First-principles data

crystal  space group  case  theory  result
MnCu2Al3  P4/mmm  -  r²SCAN  stiffness coefficient c11 200 GPa; stiffness coefficient c12 78.9 GPa; stiffness coefficient c13 114 GPa; stiffness coefficient c33 139 GPa; stiffness coefficient c44 111 GPa; stiffness coefficient c66 98.8 GPa
NiIr2Zn3  Cmmm  -  r²SCAN  stiffness coefficient c11 349 GPa; stiffness coefficient c12 101 GPa; stiffness coefficient c13 186 GPa; stiffness coefficient c22 338 GPa; stiffness coefficient c23 170 GPa; stiffness coefficient c33 266 GPa
Ti3SBr4Cl3  P3  -  r²SCAN+U+rVV10  cell volume per atom 25 A^3/atom
LiAcPt2Ge2  P-3m1  -  r²SCAN  volume-normalised absorption cross-section of a small spherical particle in water over 400–700 nm 25 μm²/μm³; volume-normalised absorption cross-section of a small spherical particle in water over 700–1350 nm 5.9 μm²/μm³
Ba2PtGa7  P-4m2  -  r²SCAN  interband imaginary permittivity ε″ at 0.5 eV 67; interband imaginary permittivity ε″ at 0.75 eV 49; interband imaginary permittivity ε″ at 1 eV 27; interband imaginary permittivity ε″ at 1.25 eV 21; interband imaginary permittivity ε″ at 1.5 eV 22; interband imaginary permittivity ε″ at 2 eV 23
Ti6InSb  Amm2  -  r²SCAN  stiffness coefficient c44 31.3 GPa; stiffness coefficient c55 50.5 GPa; stiffness coefficient c66 50.8 GPa
Ti5VRh6  Immm  -  r²SCAN  3d-projected local density of states at the Fermi level per eV per titanium atom 0.72; 3d-projected local density of states at the Fermi level per eV per vanadium atom 0.75; 4d-projected local density of states at the Fermi level per eV per rhodium atom 0.26
Na3Pr(BO3)2  P21/c  -  r²SCAN  ΔE(VB1–VB2) 0.00 eV
RbScGa2Cl6  R3  -  r²SCAN+rVV10  cell volume per atom 29 A^3/atom
samarium iodate  P21/c  -  r²SCAN  stiffness coefficient c46 -0.2 GPa
CaLaPd6  P-6m2  -  r²SCAN  bulk modulus B 107 GPa
CoRhTeO6  P-31c  -  r²SCAN+U  bulk modulus B 149 GPa
CaAsS3  P21/c  -  r²SCAN  As 4s orbital occupancy per atom 1.4; normalized first moment of the occupied As 4s projected density of states about the VBM -12.42 eV; As 4p orbital occupancy per atom 2.9; S 3p orbital occupancy per atom 4.8; normalized first moment of the occupied S 3p projected density of states about the VBM -1.86 eV
Mg4ZrAg  P4/mmm  -  r²SCAN  CIE 1976 lightness 83; CIELAB red-green coordinate a* 3; b* coordinate in CIELAB colour space -4; C*ab 5
Zr4NiSi  I422  -  r²SCAN  Vzz at the Zr nucleus 7.93 ×10²¹ V/m²; Zr-site field-gradient asymmetry parameter 0.88; magnitude of the Zr quadrupole coupling constant 33.8 MHz; max. NQR freq. (Zr) 9.11 MHz; Vzz at the Ni nucleus -2.56 ×10²¹ V/m²; Ni-site field-gradient asymmetry parameter 0.00
La4YMg3  P4/mmm  -  r²SCAN  stiffness coefficient c11 51.1 GPa; stiffness coefficient c12 23.7 GPa; stiffness coefficient c13 27.6 GPa; stiffness coefficient c33 40.7 GPa; stiffness coefficient c44 33.3 GPa; stiffness coefficient c66 33.3 GPa
Co2Rh5Ir3  C2/m  -  r²SCAN  net magnetic moment μ 0.0 Bohr magnetons per atom
NaLiSnAs2  C2/m  -  r²SCAN+rVV10  convex hull distance ΔE_hull 41 meV/atom; E_coh 2.91 eV/atom; mass per unit volume 4.01 g/cm^3; energy of formation including the spin-orbit interaction -0.444 eV/atom
Mg3In2Sn  Cmmm  119Sn Mössbauer spectrum  r²SCAN  δ(Sn) relative to CaSnO3 or SnO2 2.45 mm/s; quadrupole splitting ΔEQ of Sn -0.52 mm/s; Vzz at the Sn nucleus 6.11 ×10²¹ V/m²; Sn-site field-gradient asymmetry parameter 0.37
BaMgGaAl2  Imm2  -  r²SCAN  interband imaginary permittivity ε″ at 0.5 eV 28; interband imaginary permittivity ε″ at 0.75 eV 30; interband imaginary permittivity ε″ at 1 eV 27; interband imaginary permittivity ε″ at 1.25 eV 24; interband imaginary permittivity ε″ at 1.5 eV 21; interband imaginary permittivity ε″ at 2 eV 22
C15b MgCu4Sn  -  -  r²SCAN  shortest Cu–Cu distance 2.46 Å; distance between the nearest copper and tin atoms 2.90 Å; distance between the nearest magnesium and copper atoms 2.90 Å
Fr2KPbF6  Fm-3m  -  r²SCAN shifted to the HSE06 gap  n∞ 1.66; electronic part of the relative permittivity (εel) 2.75; n(589 nm) 1.56; photon energy hν at the 1 per micron onset of direct absorption 1.54 eV; calculated excess of the optical onset over the energy gap 0.14 eV; photon energy hν at the 10 per micron onset of direct absorption 1.54 eV
Th(AsO4)F  C2/m  -  r²SCAN+SOC  r²SCAN bandgap including SOC 5.20 eV
Mg5Au  Cmcm  -  r²SCAN  unscreened Drude plasma energy 6.13 eV; smallest principal Drude plasma energy ħω_p 5.36 eV; lowest-energy plasmon 10.52 eV; plasmonic figure of merit −ε′/ε″ at 633 nm 2.0; solar absorptance of an opaque sample 15 %; daylight transmittance of a 10 nm film 25 %